According to PBEsol ΔSCF on r2SCAN geometries, a complex of an O self-interstitial and substitutional Zr on the Y site (Oᵢ–Zr_Y) in cubic O₃Y₂ (Ia3̄) (charge +1, on the Y site with 6 O at 2.25 to 2.33 Å, atom: O with 1 O at 1.48 Å, 1 Zr at 2.14 Å and 2 Y at 2.28 to 2.45 Å, part of the defect) (remark: such values missed their lab check) has an O 1s core-level shift (CLS) referenced to the ideal bulk crystal of 3.09 eV.

According to DFT (r2SCAN), substitutional Cr on the Si site (Cr_Si) in O₄SiZr (I4₁/amd) has a Bader charge of the Cr atom in charge state +2 of 2.23 e, a Bader charge of the Cr atom in charge state +1 of 2.12 e, a Bader charge of the Cr atom in charge state 0 of 2.00 e, a Bader charge of the Cr atom in charge state -1 of 1.78 e and a Bader charge of the Cr atom in charge state -2 of 1.50 e.

At the RPBE on rescaled r2SCAN geometries level, a freestanding 1.13 nm thick membrane with (101̄0) surface orientation, made of Si₂V (P6₂22) (17-layer slab, Si-terminated on both sides, outermost Si–Si interlayer spacing 0.64 Å before relaxation) (remark: functionals differ widely on its moments) shows a DOS at EF of 0.673 states/(eV atom).

According to HSE06 on r2SCAN+rVV10 geometries, polar orthorhombic (Pca21) ZrO2 with Sc on 6.25% of the cation sites and H on 3.12% of the anion sites (stress-free, one quasi-random Zr30Sc2O62H2 cell, uniform polarization reversal through the tetragonal structure) has a theoretical band-gap energy (at the transition state) of 5.51 eV.

According to harmonic transition-state theory on RPBE//rev-vdW-DF2, the reaction Hf(N(CH3)2)3(NH)* → Hf(N(CH3)2)2(NH)* + N(CH3)2* on Hf/N-terminated HfN(100) has a log10 of the rate constant of the forward reaction in s⁻¹ at 200 °C of 2.8, a log10 of the rate constant of the forward reaction in s⁻¹ at 300 °C of 4.6, a log10 of the rate constant of the forward reaction in s⁻¹ at 400 °C of 5.8 and a log10 of the reverse rate constant in s⁻¹ at 300 °C, per site at unit coverages of 8.6.

According to LAK on r2SCAN geometries, an O atom (bonded to 3 In and 1 Zn; 3.68 Å from the defect) at interstitial H (charge -1; as a hydroxyl; nearest metals In at 2.6 Å, In at 3.0 Å, In at 3.0 Å, In at 3.3 Å and In at 3.3 Å) in amorphous In-Zn oxide (In:Zn = 5:1) (remark: such values missed their lab check; a learned potential made the glass; the structure isn't a minimum in HSE06; it may ionize in a larger cell; metals trap two of the electrons, and in HSE06 such forms are almost never as stable as charge +1; includes a lasting rearrangement of the glass) has a ¹⁷O QCC (C_Q) of -2.83 MHz.

At the HISS + one-dimensional multiphonon theory with HSE06 coupling level, substitutional C on the O site (C_O) in monoclinic O₂Zr (O site type: 3 × Zr at mean 2.09 Å, spin polarization 2 μB at q = +2 and 1 μB at q = +1, metastable minimum used for q = +2) (remark: one charge is never the lowest (negative U); other routes probably dominate; such values missed their lab check badly, and real capture can be far faster) shows a direct multiphonon electron capture cross-section at 300 K, charge state +2 of 7.1e-21 cm².

At the DFT (r2SCAN) level, an O atom (bonded to 2 In and 1 Ga; 3.50 Å from the defect) at interstitial H (charge +1; as a hydroxyl; nearest metals Ga at 2.4 Å, Ga at 2.5 Å, Ga at 3.2 Å, Ga at 3.2 Å and In at 3.5 Å) in amorphous In-Ga-Zn-O (In:Ga:Zn = 2:3:1) (remark: such values missed their lab check; a learned potential made the glass; includes a lasting rearrangement of the glass) shows a ¹⁷O QCC (C_Q) of 5.63 MHz and a quadrupolar asymmetry of 0.23.

According to r2SCAN+rVV10//rev-vdW-DF2, the reaction Ti(N(CH3)2)2Cl2* + H* → Ti(N(CH3)2)2Cl* + HCl* on Al-terminated γ-TiAl(110) precovered with 6.6 H per nm² (periodic surface cell of 1.37 square nanometres) (remark: the same calculation in rev-vdW-DF2 missed its lab check on clean surfaces' barriers; the energy of spin polarization is rev-vdW-DF2's; the layer rearranges into a lower form than its reference; the layer has a lower arrangement that the search missed; only an estimate, as no saddle converged; the slab's lower magnetic state isn't used) has a ΔE‡ from the separately adsorbed reactants of 2.21 eV.

According to r2SCAN+rVV10//rev-vdW-DF2, the reaction Ru(tmm)(CO)3* → Ru(tmm)(CO)2* + CO* on Ru(10-15) precovered with 8.9 NH per nm² (1.69 nm² cell, tmm: trimethylenemethane) (remark: the same calculation in rev-vdW-DF2 missed its lab check on clean surfaces' barriers) has an Ea from the adsorbed reactant of 0.09 eV and a transition-state energy relative to the gas-phase reactant of -2.22 eV.

According to HSE06 on r2SCAN geometries, an O atom (bonded to 1 In and 3 Zn; 3.03 Å from the defect) at interstitial H (charge -1; as a hydroxyl; nearest metals Zn at 2.3 Å, Zn at 2.6 Å, In at 2.7 Å, In at 2.9 Å and In at 2.9 Å) in amorphous In-Ga-Zn oxide (In:Ga:Zn = 5:1:6) (remark: such values missed their lab check; a learned potential made the glass; it may ionize in a larger cell; metals trap two of the electrons, and in HSE06 such forms are almost never as stable as charge +1; includes a lasting rearrangement of the glass) has a ¹⁷O QCC (C_Q) of -2.54 MHz.

According to DD-r2SCAN, a complex of Li in an interstitial position and substitutional Zr on the Si site (Liᵢ–Zr_Si) in α-quartz O₂Si (P3₂21) (total magnetic moment 1 μB for q = 0 and 0 μB for q = -1) (remark: a lower electronic state was found; one vibration describes it poorly; such barriers missed their lab check, and real ones can be far lower) has a classical electron trapping barrier from configuration-coordinate potential energy curves, defect charge 0 before capture of 0.13 eV, a Marcus electron-capture barrier, q = 0 of 0.11 eV and a Marcus hole-capture barrier, q = -1 of 2.01 eV.